Computed values

* amorphous SiO2 with an amorphous HfO2 overlayer, Hf atom (bonded to 2 H at 1.88 to 1.92 Å and 5 O at 2.01 to 2.33 Å; bonded to the added H; 1.4 Å into the amorphous HfO2 from the interface) at an O vacancy with added 2 H (charge -2; 1.1 Å into the amorphous HfO2 from the interface) in a stack: r2SCAN ΔSCF on HSE06 geometries (remark: atoms' shifts narrowly missed their lab check; one small model of the interface; the frozen core made Hf's shifts 21% too large in test molecules) Hf 4f core-level shift relative to the same atom in the defect-free structure -1.47 eV